{"compound": "RuSi", "space_group": "Pm3̄m, No. 221", "system": "ruthenium-site yttrium (Y_Ru)", "method": "r2SCAN", "QTAIM atomic charge q(Y) [e]": 1.38, "Y magnetic moment [Bohr magnetons]": 0, "defect relaxation volume [Å³]": 16.1, "shortest Y-Si interatomic distance [Å]": 2.70, "shortest Y-Ru interatomic distance [Å]": 2.94}
{"compound": "loss of one N atom from adsorbed NH₂N to the Pt(111) surface, leaving NH₂* and N*", "method": "rev-vdW-DF2", "N–N distance at the transition state (breaking bond) [Å]": 2.29, "magnitude of the imaginary frequency at the transition state in the rigid-slab approximation [cm-1]": 306, "Q_ads^TS (Bader, net) [e]": -0.55, "ΔZPE‡ (forward) [eV]": -0.08}
{"compound": "gas-phase dissociation Sn(hmds)(OH) → Sn(hmds) + OH", "system": "hmds: bis(trimethylsilyl)amido", "method": "r2SCAN-D4//ωB97X-D3(BJ)", "remark": "not checked against measurements", "D_0 [eV]": 3.95}
{"compound": "near-interface N vacancy in Si₃N₄/Si(001)", "system": "0.5 Å into the Si from interface 2, at a site bonded to 3 Si", "method": "r2SCAN", "remark": "one site in one model; one charge is only metastable; the carrier is trapped on other atoms nearby; its rebonding leaves an atom further out short of a bond; the same calculation in HSE06 missed its lab check", "thermodynamic transition level ε(+1/0) relative to the Si valence band maximum [eV]": -0.19}
{"compound": "InGaZnO4", "space_group": "P2/m", "system": "Tc on Ga's site, Ga and Zn ordered in rows, charge 0, spin 2, about Cs symmetry, nucleus: Zn with 4 O at 1.97 to 2.03 Å, 3.14 Å from the atom with the most spin, mean of 2 alike", "method": "HSE06", "C_Q(⁶⁷Zn) [MHz]": 9.76, "η": 0.75, "Voronoi spin population of the atom [electrons]": 0.004, "N_s↑ − N_s↓ in the atom's PAW sphere [electrons]": 0.002, "atomic d spin population ρ_d (PAW sphere) [electrons]": 0.001}
{"compound": "4H-SiC(112̄0) passivated with hydrogen except at the sites involved", "system": "reaction SiH3CH3(g) → SiH2CH3* + H* (dissociative adsorption; SiH2CH3 goes to the C atom and H to the Si atom) at two bonded surface atoms (bare Si and bare C), 1.07 nm² cell", "method": "HSE06-D3(BJ)//r2SCAN+rVV10 with a ωB97M-V cluster correction", "remark": "r2SCAN+rVV10 missed its lab check on barriers", "ΔE‡ relative to the adsorbed reactants [eV]": 0.23, "energy of the transition state with respect to the infinitely separated reactants [eV]": -0.40, "reverse barrier [eV]": 2.53, "maximum cumulative rise in energy from any state to a later one on the reaction profile, net of any dips [eV]": 0.23}
{"compound": "elementary step Si₂H₆* → SiH₃SiH₂* + H* on the Ni/Si-terminated NiSi(111) surface precovered by 0.6 iPr-dad nm⁻²", "system": "1.54 nm² cell, iPr-dad: 1,4-diisopropyl-1,4-diazabutadiene", "method": "harmonic transition-state theory on RPBE//rev-vdW-DF2", "log10 k_b (s⁻¹ per site, unit coverages) at 300 °C": 0.2, "log10 of the reactive sticking coefficient at 300 °C, neglecting site blocking by the layer": -7.8}
{"compound": "Si", "system": "nitrogen on a lattice site complexed with platinum on a lattice site (N_Si–Pt_Si), in its lowest form at each charge", "method": "HSE06", "shift of the defect formation energy on -1.5% hydrostatic volume change, q = +1, Fermi level pinned at the valence band maximum [meV]": -263, "shift of the defect formation energy on +1.5% hydrostatic volume change, q = +1, Fermi level pinned at the valence band maximum [meV]": 250, "change in defect formation energy at -2% biaxial strain in the (001) plane, most favorable orientation, charge state +1, Fermi level at the VBM [meV]": -396, "change in defect formation energy at +2% biaxial strain in the (001) plane, most favorable orientation, charge state +1, Fermi level at the VBM [meV]": 545, "strain-induced shift in formation energy for the lowest-energy defect orientation, uniaxial stress along [110], -1% strain, q = +1, E_F = E_VBM [meV]": -112, "strain-induced shift in formation energy for the lowest-energy defect orientation, uniaxial stress along [110], +1% strain, q = +1, E_F = E_VBM [meV]": 55}
{"compound": "monoclinic HfO₂", "space_group": "P2₁/c, No. 14", "system": "hafnium-site lutetium complexed with hafnium-site zirconium (Lu_Hf–Zr_Hf), charge 0, spin 1/2, about C1 symmetry, nucleus: O with 3 Hf at 2.04 to 2.17 Å, 2.7 Å from the atom with the most spin", "method": "DD-PBE0 on HSE06 geometries", "¹⁷O A_iso [MHz]": -10.9, "anisotropic ¹⁷O hyperfine coupling constant b (A∥ = a + 2b) [MHz]": -13.1, "electric quadrupole interaction constant eQV_zz/h of O-17 [MHz]": -1.51, "Voronoi spin population of the atom [electrons]": 0.076}
{"compound": "amorphous-phase Ti₃₆Al₅₄O₁₀", "system": "melt-quenched", "method": "PBEsol", "remark": "a learned potential made the glass", "typical nearest-neighbour O–O separation [Å]": 2.62, "characteristic distance from O to its nearest Ti neighbour [Å]": 1.98, "characteristic distance from O to its nearest Al neighbour [Å]": 2.87, "typical nearest-neighbour Ti–Ti separation [Å]": 2.83, "characteristic distance from Ti to its nearest Al neighbour [Å]": 2.67, "typical nearest-neighbour Al–Al separation [Å]": 2.61}
{"compound": "SiH₃N(CH₃)₂(ads) → SiH₂N(CH₃)₂(ads) + H(ads) on Si-terminated CoSi₂(111), PF₃-precovered at 1.8 nm⁻²", "system": "1.12 nm² cell", "method": "RPBE//rev-vdW-DF2", "remark": "any barrier to entering the layer is left out", "transition-state energy referenced to the vapor-phase reactant [eV]": 0.79}
{"compound": "antipolar Pbca Hf₀.₅Zr₀.₅O₂ (211) slab in vacuum (5 cation layers)", "system": "indexed on a 10.0 × 5.2 × 5.1 Å cell, Hf and Zr in alternate planes, in-plane lattice relaxed, with areas as cut, bare", "method": "r2SCAN on r2SCAN+rVV10 geometries", "remark": "not checked against measurements", "specific surface energy (mean of both faces) [J/m2]": 1.3, "total energy relative to the bulk m-phase (P21/c) [meV per cation]": 400.4, "bulk energy of the parent phase with respect to monoclinic P21/c bulk [meV per cation]": 40.9, "magnitude of the vacuum-level step across the film [eV]": 0.06}
{"compound": "(Ga, Li) co-doped rutile TiO₂ (1 Ti-site Ga and 1 interstitial Li in 16 f.u.)", "system": "lowest arrangement found, stress-free, space group Cm, the ideal rutile cell's axes a ≤ b", "method": "LDA", "remark": "the same calculation in PBEsol on the r2SCAN+rVV10 structure missed its lab check; the rutile cell can't hold a distortion that may lower it", "clamped-ion permittivity ε_∞,a": 6.78, "ε^∞_bb": 6.79, "clamped-ion dielectric constant in the c direction": 8.14}
{"compound": "W on Hf's site near the interface of amorphous HfO2 on amorphous SiO2", "system": "0.3 Å into the amorphous HfO2 from interface 2, at a site bonded to 7 O", "method": "HSE06", "remark": "one site in one model; this method missed its lab check", "isotropic hyperfine coupling constant A_iso of the 183W nucleus with the most spin density, charge state -1 [MHz]": -168.2}
{"compound": "single F atom on free-standing nanoporous graphene (one hexagon of six C atoms removed, 6 pore-edge atoms substituted by O)", "method": "rev-vdW-DF2 on r2SCAN+rVV10 geometries", "remark": "r2SCAN+rVV10 missed the one such barrier measured; an electronic state is unsure; partly strain, at r2SCAN+rVV10's lattice constant", "sheet-crossing barrier E_b referenced to the landing site [eV]": 1.64, "relative energy ΔE at the permeation TS (vs. free atom) [eV]": -0.98, "energy relative to ½ F₂ at the transition state for passing through [eV]": 0.20, "energy relative to an adatom on the pristine sheet, at the transition state for passing through [eV]": 0.91}
{"compound": "amorphous-phase Ru₅₀Mo₅₀", "system": "melt-quenched, atoms at rest", "method": "r2SCAN + Kubo-Greenwood on PBEsol geometries", "remark": "this method missed its lab check on glasses; a learned potential made the glass", "residual dc resistivity [μΩ cm]": 106}